First-principles data

crystal  space group  theory  remark  net spin moment [μ_B/atom]
Ba-Mg-Hg-Cd compound BaMg₂HgCd  I4mm  r2SCAN meta-GGA  -  0.00
Li₂BeO₂ (lithium beryllium oxide)  P3₂21  r2SCAN meta-GGA  -  0.00
Gd₂BeB₂C₂  Cmmm  r2SCAN meta-GGA  -  2.04
Li₃BiCuO₅ (lithium bismuth copper oxide)  P1̄  r2SCAN meta-GGA  -  0.00
Ca₆Ni₁₆P₇ (calcium nickel phosphide)  Fm3̄m  r2SCAN meta-GGA  -  0.04
RbV₃O₆ (rubidium vanadium oxide)  C2/m  r2SCAN+U  the magnetic order is undecided  0.40
Zr-Mn-Zn-Ga compound ZrMn₄ZnGa₂  I4₁/amd  r2SCAN meta-GGA  -  1.53
CrSeBr  I41md  r2SCAN meta-GGA  -  1.00
Nb-Fe-Al compound NbFe₂Al₇  Amm2  DFT (PBEsol)  -  0.00
ZrB₁₂ (zirconium boride)  Fm3̄m  r2SCAN meta-GGA  -  0.00
TlFe₄S₄ (thallium iron sulfide)  I4/mmm  r2SCAN+rVV10  -  0.00
Lu₃O₃(BO₃)  C2/m  DFT (PBE)  -  0.00